Computed values

r2SCAN run on monoclinic Ga3Ag2Mg2 [C2/m, #12] finished: reflectance (450 nm) = 74 %, reflectance (550 nm) = 72 %, reflectance (633 nm) = 72 %, reflectance (650 nm) = 72 %
r2SCAN run on orthorhombic Zn2AuMg [Cmcm, #63] finished: reflectance (450 nm) = 77 %, reflectance (550 nm) = 79 %, reflectance (633 nm) = 77 %, reflectance (650 nm) = 78 %
r2SCAN run on Ca3Au7Si4 [C2/m] finished: reflectance (450 nm) = 54 %, reflectance (550 nm) = 52 %, reflectance (633 nm) = 51 %, reflectance (650 nm) = 50 %
r2SCAN run on tetragonal RuCoSrP2 [I-4m2, #119] finished: reflectance (450 nm) = 42 %, reflectance (550 nm) = 42 %, reflectance (633 nm) = 44 %, reflectance (650 nm) = 46 %
r2SCAN run on InGa2Al [Pmmm] finished: reflectance (450 nm) = 88 %, reflectance (550 nm) = 88 %, reflectance (633 nm) = 89 %, reflectance (650 nm) = 89 %
r2SCAN run on orthorhombic NiTa2B3 [Fmmm, #69] finished: reflectance (450 nm) = 45 %, reflectance (550 nm) = 47 %, reflectance (633 nm) = 47 %, reflectance (650 nm) = 47 %
r2SCAN run on orthorhombic ZrGe2 [Fddd, #70] finished: reflectance (450 nm) = 56 %, reflectance (550 nm) = 54 %, reflectance (633 nm) = 55 %, reflectance (650 nm) = 55 %
r2SCAN run on hexagonal Ga6ZrSc2 [P6/mmm, #191] finished: reflectance (450 nm) = 54 %, reflectance (550 nm) = 51 %, reflectance (633 nm) = 51 %, reflectance (650 nm) = 51 %
r2SCAN run on YNi4Sb2 [P42/mnm] finished: reflectance (450 nm) = 42 %, reflectance (550 nm) = 49 %, reflectance (633 nm) = 51 %, reflectance (650 nm) = 52 %
r2SCAN run on monoclinic Al2In2Au6Sr [C2/m, #12] finished: reflectance (450 nm) = 66 %, reflectance (550 nm) = 70 %, reflectance (633 nm) = 71 %, reflectance (650 nm) = 71 %
r2SCAN run on tetragonal SnNb2Hf [P4/mmm, #123] finished: reflectance (450 nm) = 57 %, reflectance (550 nm) = 57 %, reflectance (633 nm) = 57 %, reflectance (650 nm) = 57 %
r2SCAN run on orthorhombic SnZn2Ba2 [Cmmm, #65] finished: reflectance (450 nm) = 47 %, reflectance (550 nm) = 43 %, reflectance (633 nm) = 45 %, reflectance (650 nm) = 48 %
r2SCAN run on Hf2ZrIrAu2Al3 [Amm2] finished: reflectance (450 nm) = 45 %, reflectance (550 nm) = 48 %, reflectance (633 nm) = 49 %, reflectance (650 nm) = 50 %
r2SCAN+rVV10 run on monoclinic La4SbPTe2 [P2/m, #10] finished: reflectance (450 nm) = 30 %, reflectance (550 nm) = 29 %, reflectance (633 nm) = 26 %, reflectance (650 nm) = 24 %
r2SCAN run on orthorhombic Pd8Zr2Si [Immm, #71] finished: reflectance (450 nm) = 51 %, reflectance (550 nm) = 52 %, reflectance (633 nm) = 49 %, reflectance (650 nm) = 49 %
r2SCAN run on tetragonal Sn4Pd3Sr2Ge [P-4m2, #115] finished: reflectance (450 nm) = 44 %, reflectance (550 nm) = 55 %, reflectance (633 nm) = 63 %, reflectance (650 nm) = 64 %
r2SCAN run on monoclinic Sn2Au5Ag5 [C2/m, #12] finished: reflectance (450 nm) = 68 %, reflectance (550 nm) = 75 %, reflectance (633 nm) = 78 %, reflectance (650 nm) = 78 %
r2SCAN run on tetragonal AuNi2CoN [P4/mmm, #123] finished: reflectance (450 nm) = 38 %, reflectance (550 nm) = 47 %, reflectance (633 nm) = 49 %, reflectance (650 nm) = 49 %
r2SCAN run on rhombohedral Rh4ZrHf2Mg [R-3m, #166] finished: reflectance (450 nm) = 41 %, reflectance (550 nm) = 34 %, reflectance (633 nm) = 40 %, reflectance (650 nm) = 42 %
r2SCAN run on orthorhombic InNiZr [Pmma, #51] finished: reflectance (450 nm) = 53 %, reflectance (550 nm) = 54 %, reflectance (633 nm) = 53 %, reflectance (650 nm) = 53 %
r2SCAN run on orthorhombic Al4Sc3Y [Pmma, #51] finished: reflectance (450 nm) = 53 %, reflectance (550 nm) = 54 %, reflectance (633 nm) = 56 %, reflectance (650 nm) = 55 %
r2SCAN run on Ca2PtAg [P21/m] finished: reflectance (450 nm) = 44 %, reflectance (550 nm) = 56 %, reflectance (633 nm) = 55 %, reflectance (650 nm) = 55 %
r2SCAN run on TaRh2Au [Pmmn] finished: reflectance (450 nm) = 53 %, reflectance (550 nm) = 57 %, reflectance (633 nm) = 55 %, reflectance (650 nm) = 55 %
r2SCAN run on monoclinic Ag2Cu3Pd4 [C2/m, #12] finished: reflectance (450 nm) = 53 %, reflectance (550 nm) = 59 %, reflectance (633 nm) = 62 %, reflectance (650 nm) = 63 %